Computed values

Compound & Space group & Theory & Remark & Result \\
\hline
ordered Zr$_{0.25}$Ti$_{0.75}$C & Pm$\bar{3}$m & WC & - & density of states within about 0.4 eV of the Fermi energy 0.166 states/eV per atom \\
ruthenium aluminide & R$\bar{3}$m & WC & - & density of states within about 0.4 eV of the Fermi energy 0.723 states/eV per atom \\
platinum & - & vdW-DF-cx & doubtful & density of states within about 0.4 eV of the Fermi energy 1.514 states/eV per atom \\
Sc$_3$PtAu$_2$ & P$\bar{3}$m1 & AM05 & - & density of states within about 0.4 eV of the Fermi energy 0.729 states/eV per atom; ScAu–ScPt mixing energy (Pm$\bar{3}$m endmembers as reference) 2.887 meV atom⁻¹ \\